Simulation summary

| compound | theory | remark | W-C bond length in the transition state (breaking bond) [Å] | C-H bond length in the transition state (forming bond) [Å] | TS imaginary mode frequency with a frozen slab (absolute value) [cm⁻¹] | net Bader charge of the adsorbate at the transition state [e] | E$_{ZPE}$(TS) − E$_{ZPE}$(IS) [eV] |
|---|---|---|---|---|---|---|---|
| reaction W(Cp)* + H* → W* + CpH* on W(110) | rev-vdW-DF2 | the saddle is only one stage's, and another may be higher; DFT didn't follow the whole path | 3.21 | 1.15 | 124 | -1.12 | -0.03 |